Q: What does DFT (PBEsol) give for MgGeSb2 (I-42d)?
A: The volume is 31.2 Å³/atom.